DFT results

nickel oxide (NiO), two-dimensional crystal, strained -1.5% along both in-plane axes by rigid-ion Morse (force field) → energy relative to the unstrained cell 10.31 meV/atom, mean in-plane stress, positive in tension -2.872 N/m
NbWMo5 [Fmm2], +1.6% uniaxial strain along [001], other dimensions held by PET-OMAD-S (machine-learned potential) → energy relative to the unstrained cell 4.412 meV/atom, uniaxial stress, positive in tension 5.506 GPa
ordered Ta₀.₂₅Nb₀.₇₅P [C2], +2% strain applied along the [100] axis by DFT (LDA) → energy relative to the unstrained cell 7.558 meV/atom, uniaxial stress, positive in tension 7.782 GPa
MnO [I-4m2], +1.5% biaxial strain in the (001) plane by SevenNet-0 (machine-learned potential) (remark: doubtful: it relaxed to a cell whose proportions differ from the given one's by over 8%) → energy relative to the unstrained cell 1.449 meV/atom, mean in-plane stress, positive in tension 1.057 GPa
lanthanum tungsten oxide (La₂WO₆) [P2₁2₁2₁], +2% strain applied along the [010] axis by SevenNet-0 (machine-learned potential) → energy relative to the unstrained cell 2.029 meV/atom, uniaxial stress, positive in tension 2.147 GPa
TiNb3CN3 [P4/mmm], -1% biaxial strain in the (001) plane by PET-OMat-S (machine-learned potential) → energy relative to the unstrained cell 4.559 meV/atom, mean in-plane stress, positive in tension -6.944 GPa
ordered Hf₀.₅Ti₀.₅O₂ [Pmn2₁], ε_biax = +2.25% in the (001) plane by PET-OMAD-S (machine-learned potential) → energy relative to the unstrained cell 6.092 meV/atom, mean in-plane stress, positive in tension 2.371 GPa
Hg4S3Te [I-42m], +2.4% biaxial strain in the (001) plane by Stillinger-Weber (force field) → energy relative to the unstrained cell 6.435 meV/atom, mean in-plane stress, positive in tension 1.561 GPa
HfSi₃CGe₃ [Pmm2], ε_biax = -3% in the (100) plane by DFT-PBEsol → energy relative to the unstrained cell 18.20 meV/atom, mean in-plane stress, positive in tension -4.926 GPa
platinum thallium sulfide (Pt₂TlS₃) [P3̄m1], ε_biax = +1.5% in the (0001) plane by SevenNet-l3i5 (machine-learned potential) → energy relative to the unstrained cell 3.049 meV/atom, mean in-plane stress, positive in tension 1.391 GPa
Ge₂ZrTiO₈ [P2], ε_biax = -1.5% in the (001) plane by MACE-MPA-0+D3(BJ) (machine-learned potential) → energy relative to the unstrained cell 4.134 meV/atom, mean in-plane stress, positive in tension -3.640 GPa
tungsten sulfide (WS₂), two-dimensional crystal, strained +0.5% along both in-plane axes by PET-MAD-S 1.6+D3(BJ) (machine-learned potential) → energy relative to the unstrained cell 0.918 meV/atom, mean in-plane stress, positive in tension 0.999 N/m
Ni2InSb [Pmma], +2% uniaxial strain along [001] by PET-OMat-S (machine-learned potential) → energy relative to the unstrained cell 1.510 meV/atom, uniaxial stress, positive in tension 1.404 GPa
Mg₂GeSiN₄ [Pc], -2% strain applied along the [100] axis by PET-OMAD-S (machine-learned potential) → energy relative to the unstrained cell 3.349 meV/atom, uniaxial stress, positive in tension -4.689 GPa
BC8 Si, +3% biaxial strain in (001), no Poisson relaxation by DFT (LDA) → energy relative to the unstrained cell 20.67 meV/atom, mean in-plane stress, positive in tension 6.087 GPa
ZrTiO4 [I-4m2], +4.5% biaxial strain in the (001) plane by DFT-PBE → energy relative to the unstrained cell 39.16 meV/atom, mean in-plane stress, positive in tension 10.63 GPa
iron oxide (Fe₂O₃) [R3̄c], ε_biax = -1% in the (0001) plane by PET-OMat-S (machine-learned potential) → energy relative to the unstrained cell 2.359 meV/atom, mean in-plane stress, positive in tension -3.501 GPa
RbKBrI [P4/mmm], ε_biax = +2.4% in the (001) plane by PET-OMAD-S (machine-learned potential) → energy relative to the unstrained cell 4.423 meV/atom, mean in-plane stress, positive in tension 0.657 GPa
BaCaTi2O6 [P4/mmm], +1.5% uniaxial strain along [100] by DFT-PBEsol → energy relative to the unstrained cell 2.037 meV/atom, uniaxial stress, positive in tension 3.763 GPa
GaB5N5P [P3m1], +1.2% biaxial strain in the (0001) plane by PET-OMat-S (machine-learned potential) → energy relative to the unstrained cell 3.692 meV/atom, mean in-plane stress, positive in tension 6.169 GPa
PtNi₅Ge₂Si₄ [Pm], ε_biax = +1.5% in the (010) plane by DFT-PBEsol (remark: doubtful) → energy relative to the unstrained cell 3.169 meV/atom
iron nickel boride (FeNiB₂) [Pmc2₁], ε_biax = +2.25% in the (001) plane by DFT-PBEsol → energy relative to the unstrained cell 11.96 meV/atom, mean in-plane stress, positive in tension 11.03 GPa
Na₂BaMgPNO₈ [P3], +3.6% strain applied along the [112̄0] axis by PET-OMAD-S (machine-learned potential) → energy relative to the unstrained cell 5.244 meV/atom, uniaxial stress, positive in tension 3.937 GPa
La-Rh compound LaRh₃ [R3̄m], -2% strain applied along the [112̄0] axis by PET-OMat-S (machine-learned potential) → energy relative to the unstrained cell 3.083 meV/atom, uniaxial stress, positive in tension -2.808 GPa